Simulation summary

Within ωB97M-V//r2SCAN+rVV10, the reaction MoOCl4 → MoOCl3* + Cl* on (001)-oriented monoclinic HfO2 with an aminated surface of 3.8 NH2 bridges and 3.8 OH bridges per nm² (1.06 nm² cell) (remark: r2SCAN+rVV10 missed its lab check on barriers; the saddle may be that of another motion; the slab has a lower form) is found to have a transition-state energy relative to the separated reactants of -1.42 eV.